Simulation summary

intermetallic ScZnIn [P-62m]; r2SCAN; density: 6.33 g/cm³; energy above competing phases: 68 meV/atom; cohesive energy: 3.04 eV/atom; states at Fermi level: 0.70 per eV per atom
MnPd3O6 (manganese palladium oxide) [Cmmm]; r2SCAN+U; density: 6.99 g/cm³; energy above competing phases: 13 meV/atom
BaAg2SiS4 [I-42m]; r2SCAN; density: 4.58 g/cm³; cohesive energy: 4.10 eV/atom
Mn2FeAl3 [C2/m], no spin; r2SCAN; density: 5.65 g/cm³; cohesive energy: 3.61 eV/atom; states at Fermi level: 0.609 per eV per atom
intermetallic Zr2Hg [I4/mmm]; r2SCAN; density: 9.46 g/cm³; energy above competing phases: 32 meV/atom; cohesive energy: 4.14 eV/atom; states at Fermi level: 0.97 per eV per atom
pentamagnesium digallide [Ibam]; LDA; density: 3.21 g/cm³; energy above competing phases: -10 meV/atom; states at Fermi level: 0.36 per eV per atom
Ba3Al5 [P63/mmc]; r2SCAN; density: 3.87 g/cm³; energy above competing phases: 4 meV/atom; cohesive energy: 3.30 eV/atom; states at Fermi level: 0.42 per eV per atom
Ca2UF8 (calcium uranium fluoride) [I4/mmm]; r2SCAN+U; density: 4.70 g/cm³; energy above competing phases: 70 meV/atom
intermetallic Dy2Ni3Ga5 [Ibam]; r2SCAN; density: 8.70 g/cm³; energy above competing phases: -8 meV/atom; states at Fermi level: 0.41 per eV per atom
Ba2Bi2O5 [P21/c]; r2SCAN; density: 7.56 g/cm³; energy above competing phases: -21 meV/atom; cohesive energy: 4.63 eV/atom
SrIrO4 (strontium iridium oxide) [C2/c]; r2SCAN; density: 6.32 g/cm³; energy above competing phases: 22 meV/atom; cohesive energy: 5.00 eV/atom
HoB [Cmcm]; optB86b-vdW; density: 8.37 g/cm³; energy above competing phases: 63 meV/atom; states at Fermi level: 0.67 per eV per atom